{"formula": "La3CuAl3Ge2", "sg": "P-62m, #189", "xc": "DFT-PBEsol", "remark": "without LO-TO splitting", "highest optical phonon frequency at Γ [cm^-1]": 279}
{"formula": "Ca2RuNi2", "sg": "Immm, #71", "xc": "DFT-PBEsol", "remark": "without LO-TO splitting", "highest optical phonon frequency at Γ [cm^-1]": 267}
{"formula": "Zr5Ta", "sg": "P-62m, #189", "xc": "DFT-HSE06", "remark": "without LO-TO splitting", "highest optical phonon frequency at Γ [cm^-1]": 214}
{"formula": "InAl3N2P2", "sg": "Cm, #8", "case": "lattice fixed to that of InAl3N2As2", "xc": "DFT-PBEsol", "remark": "without LO-TO splitting", "highest optical phonon frequency at Γ [cm^-1]": 488}